[DFT-r2SCAN] amorphous InGaZnO₄ quenched at 3 K/ps, Zn atom (with a share of the trapped electrons; neighbours O at 1.93, 2.05 and 2.20 Å; nearest metal Ga at 2.39 Å; 4.01 Å from the defect) at interstitial H (charge -1; as a hydroxyl; nearest metals Ga at 2.4 Å, Zn at 2.5 Å, Zn at 2.6 Å, In at 2.7 Å and In at 2.8 Å) (remark: not checked against measurements; a learned potential made the glass; metals trap two of the electrons, and in HSE06 such forms are almost never as stable as charge +1; includes a lasting rearrangement of the glass; without the cell's charged background, about 0.2 eV higher per unit of positive charge; with the core hole its sign may differ): initial-state Zn 1s core-level shift (CLS) from the mean Zn binding energy in the defect-free film = 0.74 eV, initial-state ΔBE(Zn 1s) vs. the same atom without the defect = 0.75 eV